At the r²SCAN+rVV10 level, orthorhombic NiTeO₄ (Imma, no. 74) (remark: not the ground state) shows a largest atomic spin magnetic moment of 1.663 Bohr magnetons.
According to PET-MAD-S 1.6 (machine-learned potential), PdAl4Si (I41/amd) has a G_VRH of 33.61 GPa, a Young's modulus (Voigt–Reuss–Hill average) of 90.34 GPa, an elastic constant C11 of 121.1 GPa, an elastic constant C12 of 89.67 GPa, an elastic constant C13 of 75.11 GPa and an elastic constant C33 of 146.4 GPa.